Simulation summary

monoclinic Ru₅PtAl₆ [C2/m, #12] by optB88-vdW (remark: doubtful: it includes the strain energy of another functional's geometry) → E_mix (ref. RuAl and PtAl, both Pm3̄m) -63.89 meV per atom